| crystal | symmetry | method | remark | ΔHf [eV per atom] |
|---|---|---|---|---|
| Zn₃BeS₄ | P-43m | PET-MAD-S 1.6 (machine-learned potential) | - | -1.07 |
| Sc₂MgB₆ | P6/mmm | hybrid DFT (HSE06) | doubtful: it includes the strain energy of another functional's geometry | -0.66 |
| Zr₂Hf₂SO₅ | P1 | MS-PBEl | doubtful: it includes the strain energy of another functional's geometry | -2.61 |
| PtPd₃CoFe₅ | Pmm2 | DFT (r2SCAN) | - | -0.13 |
| SnHfS₄ | C2/c | r2SCAN+rVV10 | doubtful: it includes the strain energy of another functional's geometry | -1.18 |
| PdZn5 | P-62m | MS-PBEl | doubtful: it includes the strain energy of another functional's geometry | -0.24 |
| ordered Ga₀.₄Al₀.₆P | Cm | DFT (PBEsol) | - | -0.50 |
| AlNbZrC | P-6m2 | DFT (PBEsol) | - | -0.65 |
| Ti₂V₂O₇ | P-1 | SCAN+rVV10 | doubtful: it includes the strain energy of another functional's geometry | -3.05 |
| WTa₂Ge₃Si₃ | C2 | hybrid DFT (HSE06) | doubtful: it includes the strain energy of another functional's geometry | -0.27 |
| Zr2Ti4NbN7 | R-3m | hybrid DFT (HSE06) | - | -1.69 |
| Mg₂NH | Fd-3m | optB88-vdW | doubtful: it includes the strain energy of another functional's geometry | -0.80 |
| Fe₃N₂ | Pnma | DFT (PBEsol) | - | -0.04 |
| CoRhMg₂Sb₂ | Ibam | MACE-MPA-0 (machine-learned potential) | - | -0.39 |
| MoWTa₃ | C2/m | hybrid DFT (HSE06) | doubtful: it includes the strain energy of another functional's geometry | -0.15 |
| LiO₂ | Pbca | DFT (PBEsol) | - | -0.99 |